Simulation summary

[DFT (LDA)] Ge-doped CaTiO3 perovskite (1 Ge replacing Ti per 8 f.u.), P-1 symmetry, cell clamped at its zero-stress size and shape, pseudocubic a ≤ b ≤ c, single domain, T = 0 K (remark: the same calculation in r2SCAN+rVV10 missed its lab check; functionals disagree over twofold along one direction; r2SCAN+rVV10 overestimates undoped CaTiO3's permittivity): mean static dielectric constant ε0 = 118, εs along a = 102, static permittivity εb = 125, static dielectric constant along c = 128
[DFT-PBEsol] HfO2 (polar orthorhombic Pca2₁) doped with Sc on 12.5% of the cation sublattice and charge-balanced by vacancies on 3.12% of O sites, (001) thin film under -2% biaxial strain, one quasirandom Hf28Sc4O62 supercell (remark: not checked against measurements): average low-frequency dielectric constant at constant strain = 21.4, out-of-plane static relative permittivity of the film, strain-clamped = 24.0, ε∞ (mean) = 5.09, static dielectric constant along the long a axis at fixed strain = 18.9, constant-strain static dielectric constant, b-axis component = 21.3, εc at fixed strain (static, polar axis) = 24.0
[DFT-PBEsol] polar orthorhombic (Pca21) ZrO2 with Ti on 25% of the cation sites, zero pressure, one Zr24Ti8O64 SQS: average low-frequency dielectric constant at constant strain = 37.2, static dielectric constant along the long a axis at fixed strain = 28.3, constant-strain static dielectric constant, b-axis component = 43.6, εc at fixed strain (static, polar axis) = 39.6
[r²SCAN+rVV10] polar orthorhombic (Pca21) ZrO2 with In on 12.5% of the cation sites and Ta on 12.5% of the cation sites, stress-free, one quasi-random Zr24In4Ta4O64 cell: average low-frequency dielectric constant at constant strain = 25.2, static dielectric constant along the long a axis at fixed strain = 21.6, constant-strain static dielectric constant, b-axis component = 27.1, εc at fixed strain (static, polar axis) = 26.8
[DFT-PBEsol] rutile-type TiO2, (101) film strained 50% of the way to the lattice of WO2, space group P1, the ideal rutile cell's axes, single domain at 0 K and fixed strain (remark: the same calculation in r2SCAN+rVV10 missed its lab check; undoped rutile TiO2 comes out much too soft): mean static dielectric constant ε0 = 223, out-of-plane ε(0) = 246, εs along a = 134, static permittivity εb = 152, static dielectric constant along c = 383
[hybrid DFT (HSE06)] cation-anion co-doped m-Hf0.5Zr0.5O2 (P21/c), Nb on 6.25% of cation sites, N on 3.12% of anion sites, zero pressure, one Hf15Zr15Nb2O62N2 SQS: average low-frequency dielectric constant at constant strain = 18.8, lowest eigenvalue of the clamped static dielectric tensor = 15.8, median principal value of the static relative permittivity tensor, constant strain = 19.6, maximum principal value of the clamped static dielectric tensor (constant strain) = 21.1
[r²SCAN+rVV10] polar orthorhombic (Pca21) HfO2 with Ce on 6.25% of the cation sites, stress-free, one quasi-random Hf30Ce2O64 cell: average low-frequency dielectric constant at constant strain = 22.1, static dielectric constant along the long a axis at fixed strain = 19.7, constant-strain static dielectric constant, b-axis component = 23.8, εc at fixed strain (static, polar axis) = 22.9
[r²SCAN+rVV10 with PBEsol's Born charges and ε∞] SrHfO3 in the perovskite structure with 1 Nb and 1 N substituting for Hf and O, respectively, per 8 f.u., most favorable arrangement found, cell and ions relaxed, space group P1, pseudo-cubic axes with a ≤ b ≤ c, monodomain fixed-strain response at 0 K (remark: this method missed its lab check; the cell is polar, so this may be a frozen ferroelectric's response): mean static dielectric constant ε0 = 30.9, εs along a = 32.3, static permittivity εb = 31.3, static dielectric constant along c = 29.2
[DFT (LDA)] 12.5 cat.% Al + 6.25 cat.% Ti co-doped tetragonal Hf0.5Zr0.5O2 (P42/nmc) with compensating O vacancies on 3.12% of O sites, zero pressure, one Hf13Zr13Al4Ti2O62 SQS (remark: the same calculation in r2SCAN+rVV10 missed its lab check; the tetragonal cell is distorted, and is tetragonal only on average): average low-frequency dielectric constant at constant strain = 34.3, lowest eigenvalue of the clamped static dielectric tensor = 21.1, median principal value of the static relative permittivity tensor, constant strain = 39.7, maximum principal value of the clamped static dielectric tensor (constant strain) = 42.2
[r²SCAN+rVV10] polar orthorhombic (Pca21) Hf0.5Zr0.5O2 with Ga on 6.25% of the cation sites, Sc on 6.25% of the cation sites and compensating vacancies on 3.12% of the O sites, stress-free, one quasi-random Hf14Zr14Ga2Sc2O62 cell (remark: a more distorted form of the stress-free polar phase is lower): average low-frequency dielectric constant at constant strain = 24.0, static dielectric constant along the long a axis at fixed strain = 19.9, constant-strain static dielectric constant, b-axis component = 23.8, εc at fixed strain (static, polar axis) = 28.2
[DFT (LDA)] rutile TiO2 with 1 La_Ti and 1 Li_i per 8-f.u. cell, stress-free P1 phase, most stable arrangement tested, ideal rutile frame with a ≤ b, single-domain state at fixed strain and 0 K (remark: the same calculation in r2SCAN+rVV10 missed its lab check; the rutile cell is partly reconstructed; the cell is polar, so this may be a frozen ferroelectric's response; undoped rutile TiO2 comes out much too soft): mean static dielectric constant ε0 = 35.0, εs along a = 25.9, static permittivity εb = 27.5, static dielectric constant along c = 51.6
[hybrid DFT (HSE06)] monoclinic (P21/c) HfO2 with Sn on 3.12% of the cation sites and uncompensated vacancies on 3.12% of the O sites, stress-free, one quasi-random Hf31SnO62 cell (remark: not checked against measurements): average low-frequency dielectric constant at constant strain = 17.4, ε∞ (mean) = 4.46, lowest eigenvalue of the clamped static dielectric tensor = 14.8, median principal value of the static relative permittivity tensor, constant strain = 18.0, maximum principal value of the clamped static dielectric tensor (constant strain) = 19.3
[DFT (r2SCAN)] polar orthorhombic (Pca21) HfO2 with Ce on 6.25% of the cation sites, (111) thin film under 0% biaxial strain, one quasirandom Hf30Ce2O64 supercell (remark: not checked against measurements): average low-frequency dielectric constant at constant strain = 22.9, out-of-plane static relative permittivity of the film, strain-clamped = 23.1, ε∞ (mean) = 4.86, static dielectric constant along the long a axis at fixed strain = 20.2, constant-strain static dielectric constant, b-axis component = 24.9, εc at fixed strain (static, polar axis) = 23.6
[DFT-PBEsol] anatase TiO2 co-doped with 1 Ga and 1 Ta on Ti sites per 8 formula units, stress-free P-42m cell, most stable atomic arrangement found, axes from the ideal anatase lattice (a ≤ b), evaluated for a single domain at 0 K with strain clamped (remark: the same calculation in r2SCAN+rVV10 missed its lab check): mean static dielectric constant ε0 = 42.2, εs along a = 51.2, static permittivity εb = 51.2, static dielectric constant along c = 24.1
[r²SCAN+rVV10 with PBEsol's Born charges and ε∞] anatase TiO2 co-doped with 4 Sc and 4 Sb on Ti sites per 8 formula units, stress-free I-4m2 cell, most stable atomic arrangement found, axes from the ideal anatase lattice (a ≤ b), evaluated for a single domain at 0 K with strain clamped (remark: this method missed its lab check): mean static dielectric constant ε0 = 9.89, εs along a = 10.5, static permittivity εb = 10.5, static dielectric constant along c = 8.60
[r²SCAN+rVV10 with PBEsol's Born charges and ε∞] rutile-type TiO2 with 1 Ge substituted for Ti per 8 formula units, (110)-oriented single-domain C2/m film, biaxial misfit strain um = 0%, parent rutile axes ordered a ≤ b, 0 K, fixed-strain boundary conditions (remark: this method missed its lab check; for one orientation of the dopants; undoped rutile TiO2 comes out much too soft): mean static dielectric constant ε0 = 135, out-of-plane ε(0) = 116, εs along a = 127, static permittivity εb = 127, static dielectric constant along c = 153
[DFT (LDA)] gadolinium- and germanium-doped Pca2_1 Hf0.5Zr0.5O2 with the two dopants on 12.5% and 6.25% of the cation sites respectively and 3.12% of the O sites vacant for charge compensation, zero pressure, one Hf13Zr13Gd4Ge2O62 SQS: average low-frequency dielectric constant at constant strain = 24.1, static dielectric constant along the long a axis at fixed strain = 21.2, constant-strain static dielectric constant, b-axis component = 25.0, εc at fixed strain (static, polar axis) = 26.1
[DFT-PBEsol] polar orthorhombic (Pca21) Hf0.5Zr0.5O2 with Ge on 6.25% of the cation sites, (111) film at -1% biaxial strain, one quasi-random Hf15Zr15Ge2O64 cell (remark: not checked against measurements): average low-frequency dielectric constant at constant strain = 24.8, out-of-plane static relative permittivity of the film, strain-clamped = 26.7, ε∞ (mean) = 5.29, static dielectric constant along the long a axis at fixed strain = 20.3, constant-strain static dielectric constant, b-axis component = 27.0, εc at fixed strain (static, polar axis) = 27.0
[r²SCAN+rVV10 with PBEsol's Born charges and ε∞] perovskite BaTiO3, (001) film clamped to the lattice of SrMoO3, space group Cm, pseudocubic axes a ≤ b, single domain at 0 K and fixed strain (remark: this method missed its lab check; the cell is polar, so this may be a frozen ferroelectric's response): mean static dielectric constant ε0 = 97.7, out-of-plane ε(0) = 28.0, εs along a = 133, static permittivity εb = 133, static dielectric constant along c = 27.9
[r²SCAN+rVV10] P21/c monoclinic phase of Hf0.5Zr0.5O2 with Al dopants at 12.5% of cation sites and charge-neutralizing O vacancies at 3.12% of sites, εxx = εyy = +2% referred to the polar phase's (111) plane, this phase's own lowest-energy orientation, one SQS realization, Hf14Zr14Al4O62 (remark: not checked against measurements; linear only in small fields): average low-frequency dielectric constant at constant strain = 22.3, clamped out-of-plane static dielectric constant, long axis tilted ~55° and 2-fold axis ~55° from the film normal, the normal lying within the obtuse angle = 23.2, lowest eigenvalue of the clamped static dielectric tensor = 16.2, median principal value of the static relative permittivity tensor, constant strain = 20.0, maximum principal value of the clamped static dielectric tensor (constant strain) = 30.8
[r²SCAN+rVV10 with PBEsol's Born charges and ε∞] perovskite SrHfO3 with 1 Sc for Hf and 1 Nb for Hf in 8 formula units, lowest arrangement found, stress-free, space group P-1, pseudocubic axes a ≤ b ≤ c, single domain at 0 K and fixed strain (remark: this method missed its lab check): mean static dielectric constant ε0 = 32.7, εs along a = 30.1, static permittivity εb = 34.3, static dielectric constant along c = 33.8
[DFT-PBEsol] anatase TiO2 supercell of 8 formula units with 2 Ta substituting for Ti and 2 N for O, most stable ordering identified (P2221), optimized at zero stress, undistorted anatase axes labeled so that a ≤ b, single-domain state at 0 K and fixed strain (remark: the same calculation in r2SCAN+rVV10 missed its lab check): mean static dielectric constant ε0 = 54.5, εs along a = 67.5, static permittivity εb = 67.5, static dielectric constant along c = 28.3
[DFT (LDA)] ZrO2 (polar orthorhombic Pca2₁) doped with Mg on 3.12% of the cation sublattice and charge-balanced by vacancies on 1.56% of O sites, (001) thin film under 0% biaxial strain, one quasirandom Zr31MgO63 supercell (remark: not checked against measurements): average low-frequency dielectric constant at constant strain = 24.5, out-of-plane static relative permittivity of the film, strain-clamped = 26.5, ε∞ (mean) = 5.41, static dielectric constant along the long a axis at fixed strain = 20.9, constant-strain static dielectric constant, b-axis component = 26.1, εc at fixed strain (static, polar axis) = 26.5
[DFT (r2SCAN)] P21/c monoclinic phase of ZrO2 with In dopants at 6.25% of cation sites and charge-neutralizing O vacancies at 1.56% of sites, εxx = εyy = 0% referred to the polar phase's (001) plane, this phase's own lowest-energy orientation, one SQS realization, Zr30In2O63 (remark: not checked against measurements): average low-frequency dielectric constant at constant strain = 19.8, clamped out-of-plane static dielectric constant with the long axis normal to the film and the 2-fold axis in-plane = 16.6, ε∞ (mean) = 4.82, lowest eigenvalue of the clamped static dielectric tensor = 16.3, median principal value of the static relative permittivity tensor, constant strain = 21.4, maximum principal value of the clamped static dielectric tensor (constant strain) = 21.8
[DFT (LDA)] Hf0.5Zr0.5O2 (polar orthorhombic Pca2₁) doped with Mg on 6.25% of the cation sublattice and charge-balanced by vacancies on 3.12% of O sites, zero pressure, one Hf15Zr15Mg2O62 SQS: average low-frequency dielectric constant at constant strain = 23.4, static dielectric constant along the long a axis at fixed strain = 19.9, constant-strain static dielectric constant, b-axis component = 24.1, εc at fixed strain (static, polar axis) = 26.1
[DFT (LDA)] tetragonal (P42/nmc) Hf0.5Zr0.5O2 with Mn on 9.38% of the cation sites and compensating vacancies on 4.69% of the O sites, stress-free, one quasi-random Zr15Hf14Mn3O61 cell (remark: the same calculation in r2SCAN+rVV10 missed its lab check; the tetragonal cell is distorted, and is tetragonal only on average; linear only in small fields): average low-frequency dielectric constant at constant strain = 29.2, lowest eigenvalue of the clamped static dielectric tensor = 25.7, median principal value of the static relative permittivity tensor, constant strain = 29.1, maximum principal value of the clamped static dielectric tensor (constant strain) = 33.0
[r²SCAN+rVV10] polar orthorhombic (Pca21) Hf0.5Zr0.5O2 with Ca on 3.12% of the cation sites and compensating vacancies on 1.56% of the O sites, (111) film at -3% biaxial strain, one quasi-random Zr16Hf15CaO63 cell (remark: not checked against measurements): average low-frequency dielectric constant at constant strain = 22.7, out-of-plane static relative permittivity of the film, strain-clamped = 24.7, ε∞ (mean) = 4.85, static dielectric constant along the long a axis at fixed strain = 18.8, constant-strain static dielectric constant, b-axis component = 22.6, εc at fixed strain (static, polar axis) = 26.8
[DFT-PBEsol] rock-salt-structured MgO with Mg-site Be substitution (1 in 16 f.u.), R3m symmetry, cell clamped at its zero-stress size and shape, pseudocubic a ≤ b ≤ c, single domain, T = 0 K (remark: the same calculation in r2SCAN+rVV10 missed its lab check; r2SCAN+rVV10 misses the rise in permittivity seen in real (Be,Mg)O films): mean static dielectric constant ε0 = 10.5, εs along a = 10.5, static permittivity εb = 10.5, static dielectric constant along c = 10.5
[DFT-PBEsol] anatase cell of 8 TiO2 units in which indium replaces 4 of the titanium atoms and 2 oxygen atoms are missing, stress-free C2/m cell, most stable atomic arrangement found, axes from the ideal anatase lattice (a ≤ b), evaluated for a single domain at 0 K with strain clamped (remark: the same calculation in r2SCAN+rVV10 missed its lab check; the anatase cell is partly reconstructed): mean static dielectric constant ε0 = 14.0, εs along a = 11.6, static permittivity εb = 14.5, static dielectric constant along c = 16.0
[DFT-PBEsol] anatase TiO2 with 2 Al for Ti and 1 O vacancy in 12 formula units, lowest arrangement found, stress-free, space group C2/m, the ideal anatase cell's axes a ≤ b, single domain at 0 K and fixed strain (remark: the same calculation in r2SCAN+rVV10 missed its lab check): mean static dielectric constant ε0 = 33.5, εs along a = 34.5, static permittivity εb = 44.0, static dielectric constant along c = 22.0
[DFT (r2SCAN)] P42/nmc-phase HfO2 whose cation sites are 6.25% Al and whose O sites are 1.56% vacant, the vacancies compensating the dopant, εxx = εyy = -2% referred to the polar phase's (111) plane, this phase's own lowest-energy orientation, one SQS realization, Hf30Al2O63 (remark: the same calculation in r2SCAN+rVV10 missed its lab check; the tetragonal cell is distorted, and is tetragonal only on average): average low-frequency dielectric constant at constant strain = 25.8, zero-frequency out-of-plane permittivity, strain-clamped, with the fourfold axis roughly 55° from the film normal = 27.6, lowest eigenvalue of the clamped static dielectric tensor = 19.2, median principal value of the static relative permittivity tensor, constant strain = 26.2, maximum principal value of the clamped static dielectric tensor (constant strain) = 31.9
[hybrid DFT (HSE06)] polar orthorhombic (Pca21) ZrO2 with S on 3.12% of the anion sites, stress-free, Zr32O62S2 cell: average low-frequency dielectric constant at constant strain = 25.8, static dielectric constant along the long a axis at fixed strain = 22.5, constant-strain static dielectric constant, b-axis component = 27.4, εc at fixed strain (static, polar axis) = 27.5